Task: estimate the PBE0-D3(BJ)/SMD//B3LYP-D4 result for the aqueous reaction between the HF2⁻ anion and Si(SiH3)3-H (a cluster analogue of silicon) that breaks the Si–H bond (4 further explicit waters, etchant at 1 mol/L, associative path) (remark: this method missed its lab check; the change with temperature is unreliable).
Answer: log10 of the reaction rate per bond in 1/s from the Eyring equation at 80 °C with 1 M etchant -1.2

Task: estimate the RPBE//rev-vdW-DF2 result for H elimination from the cod ligand, Cu(hfac)(cod)* → Cu(cyclo[CH2CH2CHCHCH2CHCHCH])(hfac)* + H*, on Al-terminated θ-CuAl2(001) at a C2H5 precoverage of 3.8 nm⁻² (1.83 nm² cell, cod: 1,5-cyclooctadiene, hfac: hexafluoroacetylacetonate) (remark: the surface itself rearranges; the layer rearranges into a higher form than its reference, and a lower one may exist).
Answer: TS energy vs. gas-phase reactant 2.70 eV